DFT results

(111) Sr₃GeO₅ surface in I4/mcm / r2SCAN / surface formation energy: 1.05 J m⁻²
Bi3SbSe6 in P21/m, (100) surface / r2SCAN+rVV10 / surface formation energy: 0.24 J m⁻²
(10-2) YTa₃N₆ surface in P2₁/m / r2SCAN / surface formation energy: 1.18 J m⁻²
Na2H4Te2O7 in P-1, (101) surface / r2SCAN+rVV10 / surface formation energy: 0.42 J m⁻²
(311) PbCd₆O₈ surface in Fm-3m / r2SCAN (remark: may be polar) / surface formation energy: 1.08 J m⁻²
(043) Sc₂Cu₃Al₅ surface in Cmc2₁ / r2SCAN / surface formation energy: 1.64 J m⁻²
(111) SrAgGe₂ surface in Cmcm / r2SCAN / surface formation energy: 0.67 J m⁻²
(103) Hf₂Sn surface in Pnma / r2SCAN / surface formation energy: 1.68 J m⁻²
(10-17) Ac₂Ga₂Te surface in R-3m / r2SCAN+D4 / surface formation energy: 1.05 J m⁻²
(100) ZnInAsSe surface in Pmn2₁ / r2SCAN / surface formation energy: 0.49 J m⁻²
(111) G-phase Ta₆Co₁₆Ge₇ surface / r2SCAN / surface formation energy: 2.29 J m⁻²
(110) ZrTiC surface in Imma / PBEsol / surface formation energy: 2.01 J m⁻²
(100) zirconium tungstate surface in P2₁3 / r2SCAN (remark: perhaps lowered by a distortion) / surface formation energy: 0.60 J m⁻²
(110) Cs₂SnTe₅ surface in I4/mcm / r2SCAN+rVV10 (remark: may be polar) / surface formation energy: 0.52 J m⁻²
(100) Hf₃ZrO surface in Cm / r2SCAN / surface formation energy: 1.86 J m⁻²
(11-20) Mg₂TeSe surface in R3m / r2SCAN+rVV10 / surface formation energy: 0.49 J m⁻²
(011) CaGa₂Te₄ surface in Cccm / r2SCAN / surface formation energy: 0.18 J m⁻²
(0001) Ag₃SnTe₃ surface in R-3 / r2SCAN+rVV10 / surface formation energy: 0.41 J m⁻²
(010) Mn₃Pd₇ surface in C2/m / r2SCAN / surface formation energy: 1.70 J m⁻²
(331) lanthanum zirconium oxide pyrochlore surface / r2SCAN / surface formation energy: 1.24 J m⁻²
(01-11) SrZn₂N₂ surface in P-3m1 / r2SCAN / surface formation energy: 0.94 J m⁻²
(31-3) AgMg₂InS₄ surface in Cm / r2SCAN+rVV10 / surface formation energy: 0.67 J m⁻²
(210) osmium monosilicide surface in Pm-3m / r2SCAN / surface formation energy: 2.24 J m⁻²
(0001) RaCa₂O₃ surface in P-3m1 / r2SCAN / surface formation energy: 0.72 J m⁻²